Computed values

compound	symmetry	theory	result
YMgFe	C2/m, monoclinic	r2SCAN	Y 4d projected DOS at the Fermi level (states/eV per Y atom) 1.00; Fe 3d projected DOS at the Fermi level (states/eV per Fe atom) 0.56
CaCo₄Sn₄Ge₂	I4̄2m, tetragonal	r2SCAN	single-crystal elastic constant C11 210 GPa; single-crystal elastic constant C12 48.9 GPa; single-crystal elastic constant C13 72.7 GPa; single-crystal elastic constant C33 233 GPa; single-crystal elastic constant C44 74.0 GPa; single-crystal elastic constant C66 26.5 GPa
Na3LiMo2O6	P-1	r2SCAN+U	cell volume per atom 11.1 Å^3/atom
BiCr3(BO3)4	R32	r2SCAN+U	Js 0.53 T
CaRhPtGa2	P4/nmm	r2SCAN	single-crystal elastic constant C11 149 GPa; single-crystal elastic constant C12 87.2 GPa; single-crystal elastic constant C13 104 GPa; single-crystal elastic constant C33 153 GPa; single-crystal elastic constant C44 28.4 GPa; single-crystal elastic constant C66 37.6 GPa
LaPd₂Au	R3̄m, rhombohedral	r2SCAN	unscreened plasma frequency 4.86 eV; RMS Fermi velocity 7.09 ×10⁵ m/s; product of resistivity and mean free path 15.0 ×10⁻¹⁶ Ω m²; smallest intraband plasma frequency 3.40 eV; maximum plasma frequency 5.45 eV; resistivity scaling figure of merit ρλ for the best axis 12.2 ×10⁻¹⁶ Ω m²
La₆FeCl₁₁	C2/m, monoclinic	r2SCAN+rVV10	energy separation to the next valence band of the same spin 0.18 eV
VRh2Pt	Ama2	r2SCAN	DOS at EF 0.78 per eV per atom
Ti4PSe5	C2/m	r2SCAN	optical absorption per unit volume of a small spherical particle in water between 400 and 700 nm 18 μm²/μm³; optical absorption per unit volume of a small spherical particle in water between 700 and 1350 nm 6.9 μm²/μm³
FrCaAlF₆	Imma, orthorhombic	r2SCAN shifted to the HSE06 gap	lowest photon energy with direct absorption coefficient α_dir ≥ 1 μm⁻¹ 8.88 eV; theoretical absorption threshold measured from the band-gap energy 0.12 eV; lowest photon energy with direct absorption coefficient α_dir ≥ 10 μm⁻¹ 9.85 eV; coefficient of direct absorption for 589 nm light 0.00 per μm; limiting efficiency of a 0.5-micrometre-thick solar cell based on the direct absorption spectrum 0.0 %
Pb₂RhF₈	P1̄, triclinic	HSE06	maximum absolute local magnetic moment on Rh (atomic-sphere integration) 0.61 μ_B
AgPd2F5	C2/m	r2SCAN	energy separation to the next valence band of the same spin 0.71 eV
SrMgAu₂Zn₂	P3̄m1, trigonal	r2SCAN	ρλ figure of merit along the worst transport axis 25.7 ×10⁻¹⁶ Ω m²
Cu₂MgSe₂	Pnnm, orthorhombic	r2SCAN	mh* along b 0.90 mₑ; m*h,∥c 1.3 mₑ; a-axis hole mass mh,a 1.5 mₑ
Sc₂TaCo₅B₂	P4/mbm, tetragonal	r2SCAN	ρλ figure of merit along the worst transport axis 56.2 ×10⁻¹⁶ Ω m²; spin polarization of the current 22 %
Zr₂NiSb₂	P6₃/mmc, hexagonal	r2SCAN	average imaginary part of the interband relative permittivity (800–2500 nm) 34